First-principles data

r²SCAN+rVV10 run on Nb2PdSe4S2 (C2/m, no. 12) finished: nearest-neighbour Pd–Se distance = 2.45 Å, nearest-neighbour Nb–S distance = 2.50 Å
DFT (r2SCAN) run on HfTiNbSn (P4mm) finished: nearest-neighbour Ti–Nb distance = 2.87 Å, nearest-neighbour Hf–Nb distance = 2.92 Å, nearest-neighbour Ti–Sn distance = 2.95 Å